With PBEsol, we obtain for Mo3Pt2Cu3 [P-4m2] (remark: without LO-TO splitting) a top optical phonon of 224 cm⁻¹.

Calculations on Ir3PtCu4 [P4/mmm] with PBEsol yield a volume of 13.0 Å³ per atom.

Calculations on W3ZrTi2N6 [P4/mmm] with HSE06 yield a volume of 10.1 Å³ per atom.

With PBEsol, we obtain for HfGe2 (hafnium digermanide) [Cmcm] (under biaxial strain of +0.75% in the (001) plane) (remark: without LO-TO splitting) a top optical phonon of 239 cm⁻¹.

With r2SCAN, we obtain for PtS (platinum monosulfide) [P4_2/mmc] (-1.5% uniaxial deformation along [100], cell otherwise fixed) a lowest optical phonon at the zone centre (negative if imaginary) of 109.2 cm⁻¹.

Calculations on Rb3SbF6 [R3] with r2SCAN+D4 (remark: doubtful) yield a mean electron mass of 1.22 electron masses.

With PBEsol, we obtain for Rb2InGaH4 [Amm2] a bulk modulus of 18 GPa.

Calculations on TaPt [Cmcm] with PBEsol yield a bulk modulus of 258 GPa.

With PBEsol, we obtain for LaYMn2Ru2P4 [C222] a density of states within about 0.4 eV of the Fermi level of 0.626 states/eV per atom, a shear modulus (Hill average) of 95.60 GPa, a Young's modulus (Hill average) of 235.3 GPa, a highest zone-centre vibration of the computed cell of 446.0 cm⁻¹, an energy of mixing from LaMnRuP2 and YMnRuP2 in the I-4m2 structure of 12.66 meV/atom and a Poisson's ratio (Hill average) of 0.231.

With rSCAN, we obtain for RuZn2 [P4/mmm] (remark: doubtful) a density of states within about 0.2 eV of the Fermi level of 0.548 states/eV per atom and a mean Fermi velocity of 3.967 10⁵ m/s.

Calculations on VTe2 (vanadium(IV) telluride) [P-6m2] (under biaxial strain of +2% in the (0001) plane, other dimensions fixed) with LDA yield a net moment of 0.31 μB per atom.

With LDA, we obtain for PtS2 (platinum(IV) sulfide) [R-3m] a computed smallest direct gap of 0.822 eV.